- monoclinic La2AgGa2 (C2/m): DFT-r2SCAN colour CIELAB (L*) 78, colour CIELAB (a*) -1, colour CIELAB (b*) 2, colour CIELAB (C*) 2
- orthorhombic Cu2Au2Si (Fmm2): DFT-r2SCAN colour CIELAB (L*) 82, colour CIELAB (a*) -2, colour CIELAB (b*) 3, colour CIELAB (C*) 4
- orthorhombic Ti6CrRh5 (Cmmm): DFT-r2SCAN colour CIELAB (L*) 81, colour CIELAB (a*) -2, colour CIELAB (b*) 10, colour CIELAB (C*) 10
- Y4RhGa12 (Im-3m): DFT-r2SCAN colour CIELAB (L*) 80, colour CIELAB (a*) 3, colour CIELAB (b*) -2, colour CIELAB (C*) 3
- orthorhombic Zr2Ni5Ir (Pbam): DFT-r2SCAN colour CIELAB (L*) 83, colour CIELAB (a*) 1, colour CIELAB (b*) 0.00, colour CIELAB (C*) 1
- tetragonal Sr2AgZn3Sn4 (P-4m2): DFT-r2SCAN colour CIELAB (L*) 77, colour CIELAB (a*) -1, colour CIELAB (b*) -4, colour CIELAB (C*) 5
- tetragonal ordered CaNi2Sb0.5As1.5 (P-4m2): DFT-r2SCAN colour CIELAB (L*) 70, colour CIELAB (a*) 7, colour CIELAB (b*) 11, colour CIELAB (C*) 13
- tetragonal Nb4Ru4Ir (I4/mmm): DFT-r2SCAN colour CIELAB (L*) 82, colour CIELAB (a*) 0.00, colour CIELAB (b*) -1, colour CIELAB (C*) 1
- ScPtAu2 (P4mm): DFT-r2SCAN colour CIELAB (L*) 76, colour CIELAB (a*) -5, colour CIELAB (b*) 0.00, colour CIELAB (C*) 5
- cubic Ba2PdAg (Fm-3m): DFT-r2SCAN colour CIELAB (L*) 75, colour CIELAB (a*) -1, colour CIELAB (b*) -2, colour CIELAB (C*) 3
- orthorhombic Ca3Au (Pnma): DFT-r2SCAN colour CIELAB (L*) 86, colour CIELAB (a*) -1, colour CIELAB (b*) 5, colour CIELAB (C*) 5
- trigonal Na3Sr(BO3)2 (P-3m1): DFT-r2SCAN colour CIELAB (L*) 18, colour CIELAB (a*) 13, colour CIELAB (b*) -7, colour CIELAB (C*) 15
- cubic CoNiZnGa (F-43m): DFT-r2SCAN colour CIELAB (L*) 79, colour CIELAB (a*) 4, colour CIELAB (b*) 10, colour CIELAB (C*) 11
- hexagonal cuprous phosphide: DFT-r2SCAN colour CIELAB (L*) 77, colour CIELAB (a*) -2, colour CIELAB (b*) -1, colour CIELAB (C*) 2
- CaPtCd2 (Pnma): DFT-r2SCAN colour CIELAB (L*) 80, colour CIELAB (a*) 4, colour CIELAB (b*) 10, colour CIELAB (C*) 10
- Li4Yb(BO3)2 (Pnnm): DFT-r2SCAN colour CIELAB (L*) 35, colour CIELAB (a*) 0.00, colour CIELAB (b*) 6, colour CIELAB (C*) 6
- Hf2Zn2Ga (C2/m): DFT-r2SCAN colour CIELAB (L*) 75, colour CIELAB (a*) -1, colour CIELAB (b*) 5, colour CIELAB (C*) 5
- orthorhombic Sc5Pt2 (Ibam): DFT-r2SCAN colour CIELAB (L*) 73, colour CIELAB (a*) 4, colour CIELAB (b*) 6, colour CIELAB (C*) 7
- Rh2PtCu (R3m): DFT-r2SCAN colour CIELAB (L*) 89, colour CIELAB (a*) 0.00, colour CIELAB (b*) 1, colour CIELAB (C*) 1
- monoclinic CaMgAu4 (C2/m): DFT-r2SCAN colour CIELAB (L*) 86, colour CIELAB (a*) -6, colour CIELAB (b*) 9, colour CIELAB (C*) 11
- Hf (P6/mmm): DFT-r2SCAN colour CIELAB (L*) 78, colour CIELAB (a*) -1, colour CIELAB (b*) 0.00, colour CIELAB (C*) 1
- monoclinic ZrCu3Zn (P21/m): DFT-r2SCAN colour CIELAB (L*) 80, colour CIELAB (a*) 0.00, colour CIELAB (b*) 8, colour CIELAB (C*) 8
- orthorhombic ScZr2P (Cmcm): DFT-r2SCAN colour CIELAB (L*) 77, colour CIELAB (a*) 2, colour CIELAB (b*) 4, colour CIELAB (C*) 5
- hexagonal ThCuSi (P-6m2): DFT-r2SCAN colour CIELAB (L*) 76, colour CIELAB (a*) 1, colour CIELAB (b*) -1, colour CIELAB (C*) 1